Calculated properties

| compound | space group | theory | remark | mixing energy relative to PbSn3Te4 and PbSn3Se4 in the Cmmm structure [meV/atom] |
|---|---|---|---|---|
| PbSn3Te2Se2 | Cmmm, orthorhombic | SG4 | doubtful: the cell and its end members may not have kept one structure | 41.81 |